Calculated properties

Calculations on the reaction O-H* + NiCp2 → O-Ni(C5H5)* + CpH (NiCp2 = bis(cyclopentadienyl)nickel) on amorphous SiO$_2$ with a methylated surface, used as a model of SiOCH, having 2.8 Si-CH$_3$ and 1.4 OH per square nanometer (surface cell area 1.45 nm², p = 10 Pa) with transition-state theory on HSE06-D3(BJ)//r²SCAN+rVV10 (remark: r2SCAN+rVV10 missed its lab check on sticking probabilities; one patch of a glass that a learned potential made; the slab may have a lower form) yield a log10(net TOF / s⁻¹) at 150 °C, without competing reactions of -2.3, a log10(net TOF / s⁻¹) at 250 °C, without competing reactions of -1.9, a log10(net TOF / s⁻¹) at 350 °C, without competing reactions of -1.7 and a log10(net TOF / s⁻¹) at 450 °C, without competing reactions of -1.5.
Calculations on the reaction [C4H9S]* + Ru(EtCp)(NC4H4) → EtCp* + [C4H9S]Ru(NC4H4) (Ru(EtCp)(NC4H4) = (ethylcyclopentadienyl)(pyrrolyl)ruthenium) at a full inhibitor layer of butanethiol (bound by BuSH → C4H9S* + ½ H2; 6.1 per nm²), less one molecule per cell, on clean (111) facet of Cu (1.48 nm² supercell) with r²SCAN+rVV10 (remark: not checked against measurements) yield a ΔE, separated reactants → separated products of 2.67 eV.
Calculations on the reaction [C5H7O2]* + TiCl4 → Cl* + [C5H7O2]TiCl3* at a full inhibitor layer of acetylacetone (enol) (bound by Hacac + OH* → C5H7O2* + H2O; 2.0 per nm²), less one molecule per cell, on amorphous TiO2 with 4.1 OH per nm² (1.46 nm² cell) with HSE06-D3(BJ)//r²SCAN+rVV10 (remark: not checked against measurements; from a constrained structure, not a true saddle; one patch of a glass that a learned potential made) yield a transition-state energy referenced to the reactants at infinite separation of -0.54 eV and an energy barrier with respect to the adsorbed state of 0.68 eV.
With transition-state theory on optB88-vdW//r²SCAN+rVV10, we obtain for the reaction O-H* + Hf(OiPr)4 → O-Hf(OiPr)3* + iPrOH (Hf(OiPr)4 = tetraisopropoxohafnium) at a full inhibitor layer of aniline (bound by aniline + OH* → C6H6N* + H2O; 4.2 per nm²) on amorphous HfO2 with 6.7 OH per nm² (1.19 nm² cell, gas at 10 Pa) (remark: not checked against measurements; a surface atom is drawn up, over an unknown barrier; an unconfirmed saddle; crowded by its periodic images; one patch of a glass that a learned potential made; with estimated vibrations) a log10(net TOF / s⁻¹) at 150 °C, without competing reactions of -7.1, a log10(net TOF / s⁻¹) at 250 °C, without competing reactions of -6.7 and a log10(net TOF / s⁻¹) at 350 °C, without competing reactions of -6.4.
Calculations on tricarbonyl(trimethylenemethane)ruthenium adsorbed on a full inhibitor layer of diethyl sulfide (bound by Et2S → C2H5S* + C2H5*; 2.2 per nm²) on clean (100)-oriented TiN surface (1.78 nm² supercell) with r²SCAN+rVV10 yield a shortest oxygen–titanium distance, from the molecule to the surface of 2.27 Å, a height of the precursor Ru atom above the topmost heavy atom of the undisturbed layer of 0.9 Å and a net molecular charge in the adsorbed state (Bader partitioning) of -0.05 e.
With HSE06-D3(BJ)//r²SCAN+rVV10, we obtain for the reaction N-H* + Ru(EtCp)2 → N-Ru(EtCp)* + EtCpH (Ru(EtCp)2 = bis(ethylcyclopentadienyl)ruthenium) on amorphous Si3N4 with 4.3 F and 4.3 NH per nm² (1.16 nm² cell) (remark: not checked against measurements; its edge-sharing tetrahedra may be unusually reactive; one patch of a glass that a learned potential made; the slab has a lower form) a reaction energy with the products still adsorbed, referenced to the separated reactants of 0.67 eV, a ΔE, separated reactants → separated products of 2.35 eV and a reaction energy for desorption of the gaseous product of 1.68 eV.
With r²SCAN+rVV10, we obtain for the reaction Ru(EtCp)2 → C14H17Ru* + H* (by C-H scission; Ru(EtCp)2 = bis(ethylcyclopentadienyl)ruthenium) at a full inhibitor layer of butylphosphonic acid (bound by BuPO3H2 → PC4H10O3* + ½ H2; 5.4 per nm²), less one molecule per cell, on clean (0001) facet of Co (1.47 nm² supercell) (remark: not checked against measurements) a transition-state energy referenced to the reactants at infinite separation of 1.56 eV, an energy barrier with respect to the adsorbed state of 2.17 eV, a ΔE$_{TS}$, inhibited minus uninhibited surface, each at its best site of 2.17 eV and a reaction energy with the products still adsorbed, referenced to the separated reactants of 1.09 eV.
Calculations on the reaction MoO2(acac)2 → C10H13MoO6* + H* (by C-H scission; MoO2(acac)2 = bis(acetylacetonato)dioxomolybdenum) at a full inhibitor layer of aniline (bound by aniline → C6H6N* + ½ H2; 2.7 per nm²), less one molecule per cell, on bare W(110) (1.48 nm² cell) with r²SCAN+rVV10 yield a d(C–H) of the reacting pair at the TS of 1.43 Å, a d(H–W) of the reacting pair at the TS of 1.87 Å and a d(C–W) of the reacting pair at the TS of 2.38 Å.